First-principles data

Within DFT (r2SCAN), Fe4Mn8Y in Cm, no. 8 is found to have a density of 6.72 g/cm³, an energy above competing phases of 66 meV/atom, a cohesive energy of 3.71 eV/atom and a states at Fermi level of 0.72 per eV per atom.
Within r2SCAN's bands fitted to HSE06's (with spin-orbit coupling), CdZn3S4 in I-42m (temperature: 900, bands: hse06, carriers: holes, doping: 19) is found to have a band gap of the bands used, in HSE06 with spin-orbit coupling of 2.97 eV.